DFT results

1. NaAgClBr(11-20) surface (R3m, #160), 8.1 Å thick layer: LDA ionization potential 5.74 eV
2. WMoSe3Te (C2/m, #12), two-dimensional (2D) nanosheet, thickness 1 layer: PBE+D3(BJ) (remark: doubtful) ionization potential 5.24 eV
3. YScN2 (C2/m), (010) surface, 6.6 Å film: GGA-PBEsol ionization potential 3.06 eV
4. Ba2LaSbO6(0 1 0) surface (C2/m, #12), 6.1 Å thick layer: PBE0@PBE ionization potential 6.15 eV
5. wurtzite cadmium telluride(10-10) surface, 15.9 Å thick layer: LDA ionization potential 5.43 eV [observed: CdTe (F-43m): ionisation energy 5.78 eV]
6. ordered Ge0.5Si0.5O2(1 1 0) surface (C2221, #20), 15.0 Å thick layer: HSE06@PBE ionization potential 9.68 eV
7. ZnSiCS, (11-20) film, about 8 Å thick (on the ordered crystal's own axes), with Te for the outermost S: GGA-PBE ionization potential 4.48 eV
8. Cu2GaAlO4 (P-3m1), (10-10) surface, 12.6 Å film: r²SCAN ionization potential 4.97 eV
9. InGaO3 (R-3), (0001) surface, 18.8 Å film: HSE06@PBE ionization potential 7.49 eV
10. ordered Hf0.5Zr0.5O2(1 0 0) surface (Pmmn, #59), 7.1 Å thick layer: PBE0@PBE ionization potential 7.39 eV
11. SnGeS2Se2 (Pm, #6), two-dimensional (2D) nanosheet, 2L: LDA (remark: doubtful) ionization potential 6.22 eV
12. Sc2Ge2S5 (P-3m1, #164), two-dimensional (2D) nanosheet, 2L: vdW-DF-cx ionization potential 5.93 eV
13. ordered InTe0.5Se0.5 (R3m, #160), two-dimensional (2D) nanosheet, 2L: PBE+D3(BJ) ionization potential 5.46 eV
14. Al4PAsSb2 (Cm), (010) surface, 10.4 Å film: GGA-PBEsol ionization potential 5.00 eV
15. Ge4Si3C (P3m1), (11-20) surface, 9.5 Å film: GGA-PBE ionization potential 4.72 eV
16. Cd3Zn2S3Se2(11-20) surface (R3m, #160), 8.1 Å thick layer: SCAN ionization potential 6.16 eV
17. lead sulfide(10-10) surface (P63mc, #186), 10.7 Å thick layer: GGA-PBE ionization potential 4.96 eV [observed: PbS (Fm-3m): ionisation energy 5 eV (photoemission threshold)]
18. In2AlAs2Sb(1 0 0) surface (Imm2, #44), 4.4 Å thick layer: SCAN ionization potential 5.29 eV
19. β-Si3N4 (P63/m), (0001) surface, 4.4 Å film: r²SCAN+D4 ionization potential 5.99 eV
20. hafnium oxide(0 1 0) surface (Pca21, #29), 15.0 Å thick layer: HSE06@PBE ionization potential 8.24 eV
21. ordered PtS0.4Se1.6 (C2/m, #12), two-dimensional (2D) nanosheet, thickness 1 layer: optB88-vdW ionization potential 5.71 eV
22. Na3As-type Rb3As (P63/mmc), (0001) surface, 5.4 Å film: r²SCAN ionization potential 1.89 eV
23. Al3GaTe2SeS, sheet: GGA-PBE (remark: doubtful) ionization potential 5.67 eV
24. alpha-vanadium pentoxide(0 1 0) surface, 5.8 Å thick layer: r²SCAN ionization potential 6.92 eV
25. Bi3SbS2Te4, two-dimensional (2D) nanosheet: GGA-PBEsol (remark: doubtful) ionization potential 5.24 eV
26. Li3Al2GaO6(0 1 0) surface (C2/m, #12), 8.5 Å thick layer: GGA-PBEsol ionization potential 6.07 eV
27. rock-salt RbF (Fm-3m), (001) surface, 17.2 Å film: GGA-PBEsol ionization potential 5.75 eV
28. ordered Ga0.2Al0.8Sb(1 0 0) surface (Imm2, #44), 8.7 Å thick layer: AM05 ionization potential 4.64 eV
29. In2SbBi(11-20) surface (R3m, #160), 4.8 Å thick layer: HSE ionization potential 4.94 eV
30. silver bismuth sulfide(11-20) surface (R-3m, #166), 6.2 Å thick layer: PBEsol+D3(BJ) ionization potential 5.20 eV
31. LiSbSe2(0 1 0) surface (Cm, #8), 11.2 Å thick layer: LDA ionization potential 4.91 eV
32. HfPt2S6 (C2/m, #12), two-dimensional (2D) nanosheet, 2L: GGA-PBE ionization potential 5.92 eV